First-principles data

Calculations on a neutral Ti-site vacancy in HfN$_3$Ti$_2$ in I4/mmm, tetragonal (30-atom supercell, referenced to the pure elements) with DFT-LDA (remark: doubtful: it includes the strain energy of another functional's geometry) yield a formation enthalpy of 3.50 eV. With PET-MAD-S 1.6 (machine-learned potential), we obtain for a neutral S-on-Te antisite (site 1 of 2) in Pb$_4$S$_2$SnTe$_3$ in C2/m, monoclinic (30-atom supercell, referenced to the pure elements) a formation enthalpy of -0.29 eV. With r2SCAN+D3(BJ), we obtain for a neutral Te-on-S antisite (site 5 of 5) in ordered MoTe$_{0.75}$S$_{1.25}$ in P1, triclinic (24-atom supercell, referenced to the pure elements) a formation enthalpy of 1.13 eV. With GGA-PBE, we obtain for a neutral Si vacancy (site 3 of 5) in PbGeSi14 in P-42m (32-atom cell, from the pure elements) (remark: doubtful: it includes the strain energy of another functional's geometry) a formation enthalpy of 2.41 eV. Calculations on a neutral Sc-site vacancy (site 2 of 2) in GaO$_6$Sc$_3$ in R$\bar{3}$, rhombohedral (40-atom supercell, referenced to the pure elements) with r²SCAN yield a formation enthalpy of 13.17 eV. With PET-OMat-S (machine-learned potential), we obtain for a neutral Se-site vacancy in a sheet of PtSe$_2$ (36-atom supercell, Pt-rich conditions) a formation enthalpy of 1.24 eV. Calculations on a neutral Al-site vacancy (site 1 of 3) in ordered In$_{0.5}$Al$_{1.5}$O$_3$ in R3, rhombohedral (40-atom supercell, referenced to the pure elements) with GGA-PBEsol yield a formation enthalpy of 11.83 eV. With GGA-PBE, we obtain for a neutral O-site vacancy in InO$_3$Sc in R3c, rhombohedral (40-atom supercell, referenced to the pure elements) (remark: doubtful: it includes the strain energy of another functional's geometry) a formation enthalpy of 4.19 eV. With GGA-PBE, we obtain for a neutral Se-site vacancy in rock-salt PbSe (32-atom supercell, Se-rich conditions) (remark: doubtful) a formation enthalpy of 2.31 eV. Calculations on a neutral Ag vacancy (site 2 of 2) in Ag3O4 in P21/c (28-atom cell, Ag-rich) with GGA-PBE (remark: doubtful: it includes the strain energy of another functional's geometry) yield a formation enthalpy of 2.06 eV. Calculations on a neutral Ga-site vacancy (4-fold site) in Ga$_2$O$_3$ in P$\bar{1}$, triclinic (30-atom supercell, Ga-rich conditions) with MACE-MPA-0+D3(BJ) (machine-learned potential) yield a formation enthalpy of 9.87 eV. Calculations on a neutral Fe-on-Ni antisite (site 2 of 2) in B$_4$CoFeNi$_2$ in Pm, monoclinic (32-atom supercell, referenced to the pure elements) with r²SCAN yield a formation enthalpy of 0.18 eV. Calculations on the neutral O self-interstitial in CdH$_2$O$_2$ in P$\bar{3}$m1, trigonal (-1.6% biaxial strain in the (0001) plane of the ordered structure, 45-atom supercell, referenced to the pure elements) with DFT-LDA (remark: doubtful: it includes the strain energy of another functional's geometry) yield a formation enthalpy of 0.34 eV. With GGA-PBEsol, we obtain for a neutral Al-site vacancy in ordered Sc$_{0.25}$Al$_{0.75}$N in Pm$\bar{3}$m, cubic (32-atom supercell, referenced to the pure elements) a formation enthalpy of 6.91 eV. Calculations on a neutral Sb-site vacancy (site 2 of 2) in AgAlO$_{12}$Sb$_4$ in P2/m, monoclinic (36-atom supercell, referenced to the pure elements) with r²SCAN (remark: doubtful: it includes the strain energy of another functional's geometry) yield a formation enthalpy of 9.43 eV. Calculations on a neutral N-site vacancy (site 3 of 4) in GeIn$_6$N$_8$Zn in P3m1, trigonal (32-atom supercell, referenced to the pure elements) with GGA-PBE yield a formation enthalpy of 0.69 eV. Calculations on a neutral Si-on-C antisite in SiC in I-4m2 (under -1.2% of biaxial strain in the (001) plane, 32-atom cell, Si-rich) with BLYP (remark: doubtful: it includes the strain energy of another functional's geometry) yield a formation enthalpy of 4.62 eV. With MACE-MPA-0 (machine-learned potential), we obtain for a neutral W vacancy (next to 2 Ge and 4 Si) in W2SiGe in Pmm2 (32-atom cell, from the pure elements) a formation enthalpy of 0.61 eV. Calculations on a neutral Ga-site vacancy in zinc-blende GaP in F$\bar{4}$3m, cubic (32-atom supercell, Ga-rich conditions) with PET-OMat-S (machine-learned potential) yield a formation enthalpy of 4.29 eV. With PET-MAD-S 1.6+D3(BJ) (machine-learned potential), we obtain for a neutral Ti vacancy in TiSn2Se6 in P-3m1 (36-atom cell, from the pure elements) a formation enthalpy of 5.75 eV. Calculations on a neutral S-site vacancy (site 4 of 5) in ordered Hf$_{0.75}$Zr$_{0.25}$S$_{1.25}$Se$_{0.75}$ in Pm, monoclinic (24-atom supercell, referenced to the pure elements) with MACE-MPA-0+D3(BJ) (machine-learned potential) yield a formation enthalpy of 3.78 eV. With MACE-MPA-0 (machine-learned potential), we obtain for a neutral Mg-site vacancy (site 1 of 3) in Mg$_5$O$_6$Zn in C2/m, monoclinic (24-atom supercell, referenced to the pure elements) a formation enthalpy of 7.14 eV. Calculations on a neutral O-site vacancy (site 1 of 4) in ordered Sn$_{0.5}$Ge$_{0.25}$Si$_{0.25}$O$_2$ in Cmm2, orthorhombic (24-atom supercell, referenced to the pure elements) with SevenNet-0 (machine-learned potential) yield a formation enthalpy of 3.93 eV. With GGA-PBEsol, we obtain for a neutral Cu-on-Ru antisite (site 5 of 5) in Cu$_2$NbRu$_5$Ta$_6$ in Pm, monoclinic (28-atom supercell, referenced to the pure elements) a formation enthalpy of 1.17 eV. With PET-OMat-S (machine-learned potential), we obtain for a neutral Co-site vacancy in CoP$_3$ in Im$\bar{3}$, cubic (32-atom supercell, Co-rich conditions) a formation enthalpy of 4.87 eV. Calculations on a neutral In-on-Sc antisite (site 2 of 2) in ordered Sc$_{0.75}$In$_{0.25}$N in I4/mmm, tetragonal (32-atom supercell, referenced to the pure elements) with SevenNet-0 (machine-learned potential) yield a formation enthalpy of 4.63 eV. With GGA-PBEsol, we obtain for a neutral Hf-site vacancy in HfO$_5$W in Pmma, orthorhombic (28-atom supercell, referenced to the pure elements) a formation enthalpy of 15.97 eV. Calculations on neutral H at an interstitial site in 6R-S$_2$Ta in R3m, rhombohedral (24-atom supercell, Ta-rich conditions) with r2SCAN+SOC (remark: doubtful: it includes the strain energy of another functional's geometry) yield a formation enthalpy of -0.46 eV. Calculations on a neutral In-site vacancy in InS$_2$Tl-II (28-atom supercell, referenced to the pure elements) with revPBE (remark: doubtful: it includes the strain energy of another functional's geometry) yield a formation enthalpy of 3.82 eV. Calculations on a neutral Ga vacancy (next to 4 Sb) in Ga2Al3AsSb4 in Cm (30-atom cell, from the pure elements) with GGA-PBE (remark: doubtful: it includes the strain energy of another functional's geometry) yield a formation enthalpy of 1.63 eV. Calculations on a neutral Si-site vacancy in C$_2$MoSi in R3m, rhombohedral (28-atom supercell, referenced to the pure elements) with GGA-PBEsol (remark: doubtful: it includes the strain energy of another functional's geometry) yield a formation enthalpy of 4.01 eV. Calculations on a neutral Cu-on-Ru antisite in Al$_4$CuRu in I422, tetragonal (24-atom supercell, referenced to the pure elements) with GGA-PBEsol yield a formation enthalpy of 1.22 eV.